binary-encounter-Bethe (BEB) theory on Hartree-Fock orbitals with an ωB97M-V threshold run on gaseous Mo(C6H6)(CO)2, name: (benzene)dicarbonylmolybdenum (remark: not checked against measurements) finished: total electron-impact ionization cross section at 8 eV = 0.517 Å², total electron-impact ionization cross section at 10 eV = 1.93 Å²
HSE06 run on HfSiO4 [I41/amd], F on O's site next to P on Si's site, charge -1, spin 1/2, about C1 symmetry, nucleus: P with 3 O at 1.66 to 1.78 Å and 1 Si at 2.45 Å, part of the defect and with the most spin (remark: this charge is never the stable one) finished: net spin on the atom (in its Voronoi cell) = 0.510 electrons, net s spin on the atom (in its PAW sphere) = 0.083 electrons, net p spin on the atom (in its PAW sphere) = 0.253 electrons, net d spin on the atom (in its PAW sphere) = 0.029 electrons
r²SCAN run on ordered Hf0.5Zr0.5O2 [Pc], La at the Hf position adjacent to an interstitial H atom (La(Hf)–H(i)), polar orthorhombic phase, Hf and Zr in alternate (001) planes, charge 0 (remark: such values missed their lab check) finished: initial-state O 1s binding-energy shift from the perfect crystal (one atom 3.1 Å from the defect's centre) = -0.04 eV, initial-state O 1s binding-energy shift from the perfect crystal (one atom 3.2 Å from the defect's centre) = -0.04 eV, initial-state O 1s binding-energy shift from the perfect crystal (mean over 2 atoms 3.5 Å from the defect's centre, the lower in value of 2 sorts there) = -0.15 eV, initial-state O 1s binding-energy shift from the perfect crystal (one atom 3.5 Å from the defect's centre, the higher in value of 2 sorts there) = -0.02 eV, initial-state O 1s binding-energy shift from the perfect crystal (one atom 4.7 Å from the defect's centre) = 0.19 eV, initial-state O 1s binding-energy shift from the perfect crystal (one atom 4.9 Å from the defect's centre) = 0.20 eV
r²SCAN+rVV10 run on Si,Ti co-doped antipolar orthorhombic Pbca HfO2 with 3.12% Si and 3.12% Ti on the cation sites, stress-free, one quasi-random Hf30SiTiO64 cell finished: effective coordination number of O = 3.3, mean bond length of O = 2.104 Å
DD-r²SCAN run on 4H-silicon carbide, Mg at the Si position adjacent to O at the C position (MgSi–OC), in its lowest form at each charge (remark: not checked against measurements) finished: relaxation volume (charge 0) = 4.1 Å³, slope of the formation energy with tensile biaxial strain in the (001) plane (charge 0) = -134 meV/%, slope of the formation energy with tensile strain under uniaxial stress along [100] (charge 0, minimum over orientations) = -56 meV/%, slope of the formation energy with tensile strain under uniaxial stress along [100] (charge 0, maximum over orientations) = -47 meV/%
HSE06 run on wurtzite aluminum nitride, Be at the Al position adjacent to a N monovacancy (BeAl–VN), charge -1, spin 1/2, about Cs symmetry, nucleus: Be with 3 N at 1.71 to 1.72 Å, part of the defect, 3.39 Å from the atom with the most spin finished: isotropic ⁹Be hyperfine coupling a = 0.34 MHz, axial ⁹Be hyperfine coupling b (A∥ = a + 2b) = -0.18 MHz, quadrupole coupling eQVzz/h of ⁹Be = 1.93 MHz, field-gradient asymmetry η = 0.05, net spin on the atom (in its Voronoi cell) = 0.007 electrons, net p spin on the atom (in its PAW sphere) = -0.001 electrons
rev-vdW-DF2 on r²SCAN+rVV10 geometries run on non-crystalline Y2O3, one triplet O2 molecule, at one cell's lowest site, centred 1.03 Å from the nearest atom of the undisturbed glass, closest contact O to Y 2.47 Å (remark: not checked against measurements; a learned potential made the glass; bonds of the glass change; the search can miss sites where the gas takes an electron or reacts; the gas is partly an ion, which semilocal DFT favours; some of the gas's spin passes to the glass; another electronic state may be lower) finished: solution energy (from the free gas, negative if bound) = -0.15 eV
HSE06 run on O vacancy near the Al2O3/cation-terminated In0.5Ga0.5As(001) interface, 2.0 Å into the amorphous Al2O3 from interface 1, the upper cation-terminated (001) face of In0.5Ga0.5As against Al2O3, total charge 0, reaction: the O vacancy + H2 → 2 H on its cations (remark: one path at one site in one model; not checked against measurements) finished: forward barrier = 0.69 eV, reverse barrier = 1.80 eV, reaction energy (final less initial state) = -1.11 eV
r²SCAN run on germanium telluride (GeTe) [R3m], polar rhombohedral structure, in biaxial tension in (0001), equal strains in the plane, free along its normal finished: mean in-plane true stress (at 0.8% biaxial strain) = 0.74 GPa, mean in-plane true stress (at 2% biaxial strain) = 1.75 GPa
HSE06 run on N vacancy near the interface of SiO2 on polar Al0.25Ga0.75N surfaces, 0.7 Å into the Al0.25Ga0.75N from interface 2, the N face, (000-1), of Al0.25Ga0.75N against SiO2, at a site bonded to 1 Al + 2 Ga + 1 Si (remark: one site in one model; the defect moves or rebonds away from this site) finished: net spin moment (charge state 0) = 1 μB, shortest distance across the vacancy, Al-Ga (charge state 0) = 3.21 Å, largest Hirshfeld spin of one atom, on Si (charge state 0) = 0.56 μB
HISS run on monoclinic hafnium oxide, C at the O position adjacent to Sn at the Hf position (CO–SnHf), on the O site with 4 Hf neighbours at a mean 2.20 Å, net spin 1 μB at charge -1 and 0 μB at charge -2 (remark: one charge is never the lowest (negative U); the host also self-traps holes; from an extrapolated curve; such barriers missed their lab check, and real ones can be far lower) finished: classical capture barrier from the configuration-coordinate curves (hole capture at charge -2) = 1.83 eV
RPBE on r²SCAN geometries run on Ta2C [P-3m1], Sb migration by the vacancy mechanism, on Ta's site, paired with a vacancy of Ta (remark: not checked against measurements; activation energies built on it missed their lab check) finished: migration barrier (within the (001) plane) = 4.98 eV, upper bound on the migration barrier (in all three dimensions) = 6.49 eV, top of the highest hop in which the guest moves (above the lowest guest-vacancy pair) = 4.98 eV